CaY2ZrO6 (R3), +2.25% shear strain between [0001] and [11-20] by DFT-HSE06 (remark: doubtful) => direction-averaged hole mass mh (harmonic mean) 2.654 m_0
CoPd2PtTe6 (R-3) by MACE-MPA-0 (machine-learned potential) => heat of formation -0.3 eV per atom
SrRu2Ga5 (Immm), +3% shear strain between [010] and [100] by HISS => density of states within about 0.2 eV of the Fermi energy 0.395 states/eV per atom, E_strain 2.572 meV/atom, shear component of the stress tensor 1.466 GPa
Si₃Ge₄ (C2/m) by DFT-PBEsol => direction-averaged hole mass mh (harmonic mean) 0.131 m_0
intermetallic Fe₂Co₃Pt (P3̄m1) by WC => density of states within about 0.2 eV of the Fermi energy 0.929 states/eV per atom, spin polarization around the Fermi energy -37.37 %, largest local magnetic moment (spin contribution) 2.617 μ_B
lanthanum iron silicide (LaFeSi) (P4/nmm), +3% biaxial strain in the (100) plane by DFT-HSE06 => density of states within about 0.2 eV of the Fermi energy 0.738 states/eV per atom, E_strain 12.44 meV/atom, average in-plane stress (σxx + σyy)/2 (tensile > 0) 3.177 GPa
intermetallic TaPdNi₂ (P4/mmm), on the lattice of TaFeNi2 by DFT-PBEsol => mean NN distance 2.516 angstrom, average nearest-neighbor distance at the 12-coordinate Pd site 2.560 angstrom
AlMoN2 (Pmma) by MACE-MPA-0 (machine-learned potential) => bulk modulus B 312 GPa
manganese mercury selenide (MnHg₃Se₄) (P4̄3m) by r2SCAN+rVV10 => heat of formation -0.4 eV per atom
Rh3Ni3Ru2Al8 (P4mm) by DFT-PBEsol (remark: without LO-TO splitting) => highest phonon wavenumber at q = 0 (without LO–TO splitting) 409 cm^-1
lithium beryllium tin selenide (Li₂BeSnSe₄) (I4̄), at 0.5 GPa by DFT-HSE06 => computed minimum direct band gap 2.912 eV, direction-averaged hole mass mh (harmonic mean) 0.534 m_0
U₂N₂Te (P3̄m1) by DFT-PBEsol (remark: doubtful) => total magnetic moment per atom 0.8 μB/atom
Co7Ge3Si (P-6m2) by DFT-r2SCAN => total magnetic moment per atom 0.5 μB/atom
cadmium tin bromide (CdSnBr₆) (R3̄), on the lattice of CdOsBr6 by DFT-r2SCAN => mean NN distance 2.621 angstrom, average nearest-neighbor distance at the 6-coordinate Sn site 2.604 angstrom
intermetallic BaSrAgBi (F4̄3m), -2% biaxial strain in the (111) plane by r2SCAN0 => E_strain 5.948 meV/atom, average in-plane stress (σxx + σyy)/2 (tensile > 0) -1.224 GPa
magnesium cadmium mercury telluride (Mg₂CdHg₂Te₅) (C222₁) by DFT-r2SCAN => direction-averaged hole mass mh (harmonic mean) 0.229 m_0, energy difference ΔE with respect to the C222 ordered configuration -0.003 meV/atom